Calculated properties

Cl-transfer step from adsorbed Al(CH₃)₂Cl to the Ni(111) surface, Al(CH₃)₂Cl* → Al(CH₃)₂* + Cl* | r2SCAN+rVV10//rev-vdW-DF2 (remark: the same calculation in rev-vdW-DF2 missed its lab check; a bond is so stretched that an adsorbate may be little more than its pieces; a pose with a barely broken bond is lower; the path may not begin at the reactant's pose; it probably has a faster way to split) | transition-state energy relative to the adsorbed reactant: 0.00 eV
diamond(100)(2×1) + 4.0 O/nm², adsorbed on the bare symmetric-dimer surface, removal of one surface atom as CO(g), 1.01 nm² cell | HSE06//r2SCAN+rVV10 (remark: not checked against measurements; a rebuilt layer, which a real surface needn't reach; an upper bound; r2SCAN+rVV10's magnetism here may be an artefact) | lowest removal energy found among the sites, with any ligands supplied by the surface: 2.32 eV
Pbca-Hf₀.₅Zr₀.₅O₂ (antipolar orthorhombic polymorph), clamped to the polar phase's (111) plane at -2% biaxial strain, in its own lowest orientation, one quasi-random Hf16Zr16O64 cell | DFT (PBEsol) (remark: not checked against measurements) | minimum pseudocubic lattice parameter: 4.978 angstrom | bpc (apc ≤ bpc ≤ cpc): 5.024 angstrom | longest pseudocubic axis: 5.194 angstrom
O-precovered Ru(0001) (0.25 ML, hcp sites, 2×2), Cl atom (bonded to 3 Ru of the surface) of reacted ClF3 (split into Cl (on Ru) and 3 × F (on Ru)), coverage 0.99 per nm² | r2SCAN ΔSCF on r2SCAN+rVV10 geometries (remark: its lab check passed, but had no case like this; other products may be lower) | Cl 2p3/2 XPS peak position on a Fermi-referenced binding-energy scale calibrated with one measured line: 198.49 eV
tetragonal (P42/nmc) Hf0.5Zr0.5O2 with Ge on 6.25% of the cation sites, clamped to the polar phase's (001) plane at 0% biaxial strain, in its own lowest orientation, one quasi-random Hf15Zr15Ge2O64 cell | HSE06 on r2SCAN+rVV10 geometries (remark: not checked against measurements; the tetragonal cell is distorted, and is tetragonal only on average) | highest occupied energy level vs. that of the ferroelectric Pca2_1 film, aligned on the anions: -0.12 eV | conduction band minimum relative to that of the polar Pca21 film (aligned at the anions): 0.34 eV
the gas-phase dissociative ionization e⁻ + AlH2(OtBu) → AlH2 + OtBu⁺ (rearranged) + 2 e⁻ | ωB97M-V//ωB97X-D3(BJ) (remark: not checked against measurements) | thermodynamic threshold (T = 0 K): 10.89 eV
a-InGaZnO₄ (low density, 5.53 g/cc), O atom (bonded to 1 In, 1 Ga and 2 Zn; 3.54 Å from the defect) at interstitial H (charge +1; as a hydroxyl; nearest metals In at 2.6 Å, In at 2.6 Å, Ga at 2.8 Å, Zn at 3.1 Å and In at 3.1 Å) | LAK on r2SCAN geometries (remark: such values missed their lab check; a learned potential made the glass; includes a lasting rearrangement of the glass) | ¹⁷O quadrupolar coupling constant C_Q: 2.56 MHz
CHF₃ on the fully Si–OH terminated 4H-SiC(0001) surface, coverage 1.02 per nm², intact | r2SCAN+rVV10 (remark: an idealized termination) | Bader charge on the adsorbate (net, positive for electron loss): -0.01 e | ΔE_vac on adsorption: 0.46 eV
BN (space group F-43m), in shear on (111) along [11-2], other stresses relaxed | r2SCAN meta-GGA | separation of the boron–nitrogen neighbours most extended by the load when sheared to 17.5% strain: 1.628 angstrom | separation of the boron–nitrogen neighbours most extended by the load when sheared to 21% strain: 1.643 angstrom | separation of the boron–nitrogen neighbours most extended by the load when sheared to 24.5% strain: 1.658 angstrom | separation of the boron–nitrogen neighbours most extended by the load when sheared to 28% strain: 1.675 angstrom | separation of the boron–nitrogen neighbours most extended by the load when sheared to 30.6% strain: 1.683 angstrom | separation of the boron–nitrogen neighbours most extended by the load when sheared to 31.5% strain: 1.702 angstrom
zincblende SiGe, pair made of a germanium vacancy and a fluorine interstitial defect, an ordered alloy, net spin 0 μB at charge +1 and 1 μB at charge 0 | r2SCAN meta-GGA (remark: the same atoms are lower as another defect; one charge is never the lowest (negative U); one charge would lose its carrier to a band; such values missed their lab check) | emission FWHM at 0 K for electron capture in charge state +1: 0.09 eV
non-crystalline In–Ga–Zn oxide with [In]:[Ga]:[Zn] = 2:1:2, Zn atom (neighbours O at 1.90, 2.01 and 2.03 Å; H at 1.57 Å; nearest metal Zn at 2.79 Å; 1.57 Å from the defect) at an O vacancy holding one H (charge -1; as H on metal; the missing O was bonded to 1 In, 1 Ga and 2 Zn; nearest metals Ga at 1.5 Å, In at 1.9 Å, Zn at 2.2 Å, In at 3.0 Å and In at 3.6 Å) | r2SCAN meta-GGA (remark: not checked against measurements; a learned potential made the glass; metals trap two of the electrons, and in HSE06 such forms are almost never as stable as charge +1; without the cell's charged background, about 0.2 eV higher per unit of positive charge; with the core hole its sign may differ) | initial-state ΔBE(Zn 1s) vs. the Zn mean in the defect-free film: 0.62 eV | initial-state chemical shift of the Zn 1s XPS binding energy from the same atom's defect-free value: 0.43 eV
H-transfer step from adsorbed Mo(OH) to the Mo(111) surface, Mo(OH)* → MoO* + H* | optB88-vdW//rev-vdW-DF2 (remark: the same calculation in rev-vdW-DF2 missed its lab check) | transition-state energy relative to the adsorbed reactant: 1.07 eV
monoclinic Ga₂O₃, palladium interstitial defect | DD-RSH-CAM (remark: a lower state may be missing; this method missed its lab check on levels) | zero-phonon line for hole capture in charge state +1: 3.00 eV | structural relaxation energy after a defect of charge +1 captures a hole: 1.55 eV | avg. phonon energy (h⁺ capture at q = +1): 55 meV | lower bound on the electron–phonon coupling strength (Huang–Rhys S) for hole capture at defect charge +1: 28.1 | classical energy barrier for hole capture by multiphonon emission at charge +1: 0.34 eV | PL peak position for radiative hole capture by the +1 charge state: 1.45 eV
orthorhombic Pca2₁ HfO₂, (111) film at -1% biaxial strain | r2SCAN+rVV10 | effective coordination number of Hf: 6.8 | mean bond distance of Hf to its bonded neighbours: 2.125 angstrom | effective coordination number of O: 3.4 | mean bond distance of O to its bonded neighbours: 2.123 angstrom
AlN, pair made of substitutional boron on the aluminum site and a nitrogen vacancy, charge -1, atom: B with 2 N at 1.54 to 1.55 Å and 2 Al at 2.30 to 2.38 Å, part of the defect | PBEsol ΔSCF on r2SCAN geometries (remark: such values missed their lab check, which had only other elements) | B 1s BE shift referenced to the boron-on-aluminum defect with charge 0: -2.28 eV
In₂O₃ in the amorphous phase, In atom (with a share of the trapped electrons; neighbours O at 2.08, 2.13, 2.17 and 2.59 Å; nearest metal In at 2.89 Å; 1.43 Å from the defect) at an O vacancy holding one H (charge -1; as H on metal; the missing O was bonded to 3 In; nearest metals In at 1.4 Å, In at 1.9 Å, In at 2.3 Å, In at 3.1 Å and In at 3.8 Å) | LAK ΔSCF on r2SCAN geometries (remark: not checked against measurements; a learned potential made the glass; metals trap two of the electrons, and in HSE06 such forms are almost never as stable as charge +1; without the cell's charged background, about 0.2 eV higher per unit of positive charge) | In 3d chemical shift in binding energy, referenced to the average of all In sites in the defect-free film: -0.10 eV
fcc-Rh(111)/rs-TiN(111)/fcc-Rh(111) with an Ti-terminated, 7-atomic-layer TiN film, listed from the bottom up, matched at 9:7:9 surface cells, strained by up to 1.2%, each crystal's close-packed rows turned from the last one's by 19° then 19°, the two leads twinned | DFT (PBEsol) (remark: the same calculation in r2SCAN missed its lab check; an idealized interface) | Wad between the TiN and the upper Rh: 5.61 J/m²
fluorite CaF₂, substitutional oxygen on the fluorine site | r2SCAN meta-GGA (remark: the spin is unsure) | number of unpaired electrons in the +2 charge state: 1 | number of unpaired electrons in the +1 charge state: 2 | number of unpaired electrons in the 0 charge state: 1 | number of unpaired electrons in the -1 charge state: 0.0 | μ_O in the PAW sphere at defect charge state q = +2: 0.60 μB | μ_O in the PAW sphere at defect charge state q = +1: 1.37 μB
a free-standing (0001) film of 2 cation layers cut from wurtzite (P63mc) GaN, 2×2 cell, with 3 × (OH⁻ added on the positive face and H⁺ added on the negative face) per 35 Å² cell | r2SCAN+rVV10 (remark: not checked against measurements; sensitive to the arrangement of H; the k-mesh can miss a band edge) | IE (positive polar face): 6.74 eV | ionisation energy at the polarisation's negative face: 4.41 eV | depth of the conduction band minimum below the vacuum level of the positive polar face: 4.31 eV | EA (negative polar face): 1.98 eV | calculated VBM–CBM gap (counting any surface states): 2.43 eV
H-passivated Ge(111), reaction AsH3(g) + H* → AsH2* + H2(g) (exchange with a surface group; the two bonds swap partners) at a surface Ge atom, 1.25 nm² cell | RPBE//r2SCAN+rVV10 (remark: not checked against measurements) | activation energy from the adsorbed state: 1.73 eV | TS energy vs. separated reactants: 1.86 eV | ΔE‡_rev (adsorbed products): 2.13 eV | Ea,overall incl. desorption (largest energy increase from any state to a later one): 1.86 eV
IrAl (CsCl prototype), Σ5 (310)[001] symmetric tilt GB, Cu on Ir site, substituting for Ir 1.3 Å from the boundary plane, one solute atom per 0.85 nm² | r2SCAN meta-GGA (remark: not checked against measurements) | bulk-to-segregation-site energy difference for the solute, substitutional in bulk IrAl as reference (negative = exothermic segregation): -0.44 eV
amorphous TiO₂ with 4.1 OH/nm², reaction Ru(acac)3 → Ru(acac)2* + acac* (Ru(acac)3 = tris(acetylacetonato)ruthenium), 1.46 nm² cell, gas at 10 Pa | transition-state theory on HSE06-D3(BJ)//r2SCAN+rVV10 (remark: r2SCAN+rVV10 missed its lab check on sticking probabilities; a lower, reacted state exists; one patch of a glass that a learned potential made; the product can fall back, so it assumes a further step that takes 1 s; with estimated vibrations) | log10 of the site-normalised net rate (s⁻¹) at 150 °C, parallel reactions not considered: -7.1 | log10 of the site-normalised net rate (s⁻¹) at 250 °C, parallel reactions not considered: -7.0 | log10 of the site-normalised net rate (s⁻¹) at 350 °C, parallel reactions not considered: -8.6 | log10 of the site-normalised net rate (s⁻¹) at 450 °C, parallel reactions not considered: -9.8
α-cristobalite SiO₂(101) with 4.9 Q³ silanols/nm², N atom (in C4H13MoN2; bonded to 2 C and Mo; N-C 1.46 Å, N-Mo 1.90 Å) of the adsorbed product of the step O-Mo(NMe2)3* → O-MoH(NMe2)2* + MeN=CH2 (earlier: Mo(NMe2)4 binds at O-H and loses NMe2 as HNMe2), coverage 0.61 per nm² | PBEsol ΔSCF on r2SCAN+rVV10 geometries (remark: not checked against measurements; not fully relaxed in its magnetic state; the product may have lower forms) | core-level N 1s binding-energy shift (relative to N bonded to 2 C and Mo in gaseous Mo(NMe2)4): 1.07 eV
orthorhombic TiSi (space group Pnma, #62), randomly placed Ti vacancies, 12.0 per 100 lattice sites, or 24% of the Ti sites, atoms at rest, averaged over directions | PBEsol + Kubo-Greenwood (remark: not checked against measurements; may be somewhat high, as the method gives the perfect crystal a resistivity too; the host has few or slow carriers, so it may be off severalfold) | ρ0: 201 μΩ·cm | specific residual resistivity of the defects ρ0/c: 17 μΩ cm per % of sites